DFT results

| formula | space group | method | formation energy per atom [eV/atom] |
|---|---|---|---|
| AlB3N2P2 | Pmm2 | PET-OMAD-S+D3(BJ) (machine-learned potential) | -0.20 |